DFT results

[rev-vdW-DF2] FeS₆F₂ (space group P1̄), spins alternating (100) planes: net magnetic moment = 0.00 μB per atom